DFT results

compound  symmetry  theory  remark  ΔHf [eV atom⁻¹]
Ba4AsP  P4/mmm  GGA-PBEsol  -  -0.89
KLi2Sb (potassium lithium antimonide)  R-3m  r²SCAN  -  -0.70
HfGe2Si3N8  R-3m  r²SCAN  -  -0.74
MgTa2C (magnesium tantalum carbide)  R-3m  HSE  -  -0.37
Mo2SiP  Pmn21  HSE  -  -0.46
Zn-Rh-Cu compound Zn2RhCu  P4mm  MS1  -  -0.14
Sr-Ca-Cu-Ga compound SrCaCu2Ga2  P-3m1  optB88-vdW  -  -0.37
Sr-Ca-Au-Zn compound SrCaAu2Zn2  P-3m1  LDA  doubtful: it includes the strain energy of another functional's geometry  -0.57
Zr2Ni2Si (zirconium nickel silicide)  Immm  r²SCAN  -  -0.69
TiCuAl2  P4mm  LAK  doubtful: it includes the strain energy of another functional's geometry  -0.19
Lu3ScHf2C4 (lutetium scandium hafnium carbide)  C2  GGA-PBEsol  -  -0.54
La2Br4ICl  Amm2  r²SCAN  -  -2.40
CaScB4 (calcium scandium boride)  P6/mmm  PET-OMat-S (machine-learned potential)  -  -0.48
Y2Sc3N5  C2/m  r²SCAN  -  -2.05
Sn9C  R3m  SevenNet-l3i5 (machine-learned potential)  -  0.33
Cd7Se3Te4  R3m  HSE  -  -0.65
Pt-Co-Al compound Pt2CoAl  P4/mmm  GGA-PBEsol  -  -0.56
MgAu3B (magnesium gold boride)  Amm2  GGA-PBEsol  -  0.06
V-Pt-Mg compound V6PtMg  Pm-3  LDA  -  -0.05
V-Pd-Pt compound VPd2Pt  P4/mmm  MACE-MPA-0 (machine-learned potential)  -  -0.31
Ir-Al compound Ir3Al5  P2/m  rev-vdW-DF2  -  -0.55
Ti2HfCN2  I4/mmm  GGA-PBEsol  -  -1.58
Ag-Zn compound Ag2Zn3  R-3m  HSE  -  -0.05
HgBi2F8 (mercury bismuth fluoride)  C2/m  r2SCAN+rVV10  -  -2.33